First-principles data

PBEsol gives the band of the symmetric C-H stretch of CH3 bonded to three Mo (one mode per cell) at the reacting site after the step AlMe3 → AlMe2* + Me* on Mo(110) with no preadsorbed species (simulation cell of 1.1 nm²) (remark: such values missed their lab check in r2SCAN+rVV10; the product may have lower forms) a harmonic wavenumber of 2625 cm-1.
PBEsol on HSE06 geometries gives La on Al's site next to Y on Al's site in α-Al2O3 (R-3c) (charge -1, spin 1/2, about C1 symmetry, nucleus: Al with 6 O at 1.80 to 1.99 Å, 4.72 Å from the atom with the most spin) (remark: the isotropic part lacks core polarization) an isotropic ²⁷Al hyperfine coupling a of 67.0 MHz and an axial ²⁷Al hyperfine coupling b (A∥ = a + 2b) of 1.20 MHz.
PBEsol (partly with r2SCAN force constants) + T-matrix and Boltzmann transport gives Cr on Zn's site in wurtzite ZnO (P63mc) (charge +1, 3 unpaired electrons, no free-carrier scattering, averaged over directions) (remark: the same calculation in r2SCAN missed its lab check on dopants that give free carriers; the defect's scattering is probably a little low; leaves out scattering by the defect's spin or reorientation; the force constants are rough; sensitive to a small gap between the defect's levels) a threshold defect concentration (lowering the lattice thermal conductivity at 300 K by 10%) of 1.3e+19 cm⁻³ and a threshold defect concentration (lowering the lattice thermal conductivity at 300 K by 50%) of 1.9e+20 cm⁻³.
r2SCAN+rVV10 predicts that the reaction La-O + H2 → La-H + H-O of one molecule with one La-O bond in LaAlO₃ glass (at a 2.64 Å La–O bond taken as representative, attacked La coordinated to 7 O, leaving O to 2 Al and 1 La at angles of 92° and 113° to the bond, IS with the molecule adjacent) (remark: a learned potential made the glass; other bonds change too) has a distance from the attacked La to the leaving O of 2.70 Å, a distance from the attacked La to the molecule's attacking H of 2.62 Å, a distance from the molecule's attacking H to the transferred H of 0.75 Å and a distance from the leaving O to the transferred H of 2.56 Å.
HSE06 predicts that an Ag-for-Ga substitution (Ag(Ga)) in monoclinic gallium(III) oxide (charge +1, spin 1/2, on the Ga site with 6 O at a mean 2.00 Å, about C1 symmetry, nucleus: Ga with 6 O at 1.91 to 2.13 Å, 1.95 Å from the atom with the most spin) (remark: the isotropic part lacks core polarization) has a principal ⁶⁹Ga hyperfine value (smallest in size) of -43.0 MHz, a principal ⁶⁹Ga hyperfine value (middle in size) of -44.7 MHz and a principal ⁶⁹Ga hyperfine value (largest in size) of -45.3 MHz.
BEEF-vdW on rescaled rev-vdW-DF2 geometries gives outward diffusion of Cl at the Si-terminated C54-TiSi2(111) surface (axes a < b < c, 1.5 Cl atoms/nm², from its most stable site 2.15 to 4.3 Å deep to that on the surface) (remark: not checked against measurements; the clean surface is partly reconstructed; metastable, as a structure with a displaced host atom lies over 1 eV lower; the saddle leads to a state with a displaced host atom; not the effective barrier, as the route passes a lower minimum that would trap the atom) an energy of the saddle point relative to the starting site (without zero-point energy) of 0.05 eV.
PBE0-D3(BJ)/SMD//B3LYP-D4 predicts that F⁻-induced Ge-Ge bond breaking in Ge(GeH₃)(OH)₂-GeH₃ (a germanium cluster model) in water (2 additional explicit water molecules, 1 M etchant, associative mechanism) (remark: this method missed its lab check; the change with temperature is unreliable; ωB97M-V's barriers for Ge and SiGe are far above those from measured etch rates) has a log10 of the Eyring rate per bond in s⁻¹ (80 °C, 1 mol/L of etchant) of -3.8.
harmonic transition-state theory on rev-vdW-DF2 gives the reaction SiH₃CH₃* → SiH₂CH₃* + H* on Si-terminated NbSi₂(10-12) precovered with 3.9 N(CH₃)₂ per nm² (A = 1.53 nm²) (remark: this method missed its lab check on clean surfaces' barriers; the surface itself rearranges; the layer rearranges into a higher form than its reference, and a lower one may exist) a log10 of the backward rate constant in s⁻¹ (300 °C, per site at unit coverages) of 5.2.
r²SCAN gives a Ga atom (bonded to 4 O; 2.52 Å from the defect) at an O vacancy (charge 0; the missing O was bonded to 2 Ga and 1 Zn; nearest metals Ga at 1.6 Å, Zn at 1.8 Å, Ga at 2.3 Å, Ga at 2.5 Å and Zn at 3.4 Å) in amorphous GaZnO_x (Ga/Zn = 2/1) (remark: such values missed their lab check; a learned potential made the glass) a quadrupole coupling C_Q of ⁷¹Ga of 14.2 MHz and a field-gradient asymmetry η of 0.86.
optB88-vdW on rev-vdW-DF2 geometries gives an ordered monolayer of the phosphonic acid C11H26NO3P (R-PO(OH)2 → RPO3H* + ½ H2, R = 11-aminoundecyl) on bare (111)-oriented aluminum surface (remark: not checked against measurements; a thicker slab binds a little more weakly; a small difference, which magnifies errors) a reaction energy per added molecule (on going from 3.63 to 4.15 per nm², negative if favourable) of -4.0 eV and a reaction energy per added molecule (on going from 4.15 to 4.84 per nm², negative if favourable) of -3.6 eV.
HSE06 gives Ga on Zr's site next to La on Zr's site in monoclinic ZrO2 (P21/c) (in its lowest form at each charge) (remark: not checked against measurements) a relaxation volume (charge -2, Fermi level at the valence band top) of 10.7 Å³, a relaxation volume (charge -2, Fermi level at the conduction band bottom) of 11.9 Å³, a slope of the formation energy with tensile biaxial strain in the (001) plane (charge -2, Fermi level at the valence band top) of -182 meV/% and a slope of the formation energy with tensile strain under uniaxial stress along [100] (charge -2, Fermi level at the valence band top) of -133 meV/%.
r2SCAN+rVV10 predicts that H₂O₂ adsorbate on a hydroxylated monoclinic HfO₂(001) surface with a bridging OH coverage of 7.6 per nm² (0.95 intact molecules per nm²) has a net Bader charge on the adsorbate of -0.01 e and a vacuum level shift on adsorption of -0.17 eV.
RPBE ΔSCF on r2SCAN+rVV10 geometries predicts that a Ti atom (bonded to 4 Cl, and to Co of the surface) of intact adsorbed TiCl4 on bare (0001)-oriented cobalt surface (areal coverage of 1.19 per square nanometer) (remark: not checked against measurements; about the mean of a spin-split line; less sure for a transition metal in a compound) has a core-level Ti 2p3/2 binding-energy shift (relative to Ti bonded to 4 Cl in gaseous TiCl4, after adding the adsorbate-free surface's work function) of -5.47 eV.
rev-vdW-DF2 predicts that the band of the Si-Cl stretch of Cl bonded to Si (one mode per cell) at the reacting site after the step O-H* + SiMe3Cl → O-SiMe2Cl* + CH4 on low-cristobalite SiO₂(101) (single-silanol coverage: 4.9 nm⁻²) (simulation cell of 1.6 nm²) (remark: such values missed their lab check in r2SCAN+rVV10; the product may have lower forms; less sure, as it couples to atoms that were held) has a harmonic wavenumber of 439 cm-1.
HSE06 + one-dimensional multiphonon theory gives an O vacancy (V(O)) in wurtzite beryllia (overall spin moment 1 μB when the defect charge is +1, 0 μB when it is 0) (remark: such values missed their lab check badly, and real capture can be far faster) a direct multiphonon capture cross-section at 300 K (hole capture at charge 0) of 4e-21 cm², a direct multiphonon capture cross-section at 150 K (hole capture at charge 0) of 3.9e-21 cm², a direct multiphonon capture cross-section at 450 K (hole capture at charge 0) of 7.1e-21 cm², a direct multiphonon capture coefficient at 300 K (hole capture at charge 0) of 3.8e-14 cm³/s and an activation energy of the capture cross-section near 300 K (hole capture at charge 0) of 0.02 eV.
HSE06 on r2SCAN geometries predicts that an O atom (bonded to 1 In and 2 Ga; 2.64 Å from the defect) at an O vacancy holding two H (charge +2; as one H on metal and a hydroxyl; the missing O was bonded to 2 In and 1 Ga; nearest metals Ga at 1.9 Å, In at 2.7 Å, Ga at 3.0 Å, Ga at 3.2 Å and In at 3.4 Å) in amorphous InGaO_x (In/Ga = 1/2) (remark: such values missed their lab check; a learned potential made the glass) has a quadrupole coupling C_Q of ¹⁷O of 5.85 MHz.